aqueous conversion of [Fe(C3H3O4)(H2O)5]⁺ (octahedral, quintet, ligand bound by 1 carboxyl O, protonated at carboxyl O) to [Fe(C3H3O4)(H2O)4]⁺ (octahedral, quintet, ligand bound by 2 carboxyl O, protonated at carboxyl O), balanced by liquid water; ligand, in any protonation state: malonate by LC-ωPBE-D3(BJ)/SMD//B3LYP-D4 with no outer waters (remark: not checked against measurements) => standard Gibbs energy change at 25 °C -8.3 kJ mol⁻¹
aqueous conversion of [Ag(C2H3O2)(OH)]⁻ (linear, singlet, ligand bound by 1 carboxyl O) to [Ag(C2H3O2)(OH)(H2O)]⁻ (T-shaped, singlet, ligand bound by 1 carboxyl O), balanced by liquid water; ligand, in any protonation state: acetate by LC-ωPBE-D3(BJ)/SMD//B3LYP-D4 with no outer waters (remark: not checked against measurements) => standard Gibbs energy change at 25 °C 26.7 kJ mol⁻¹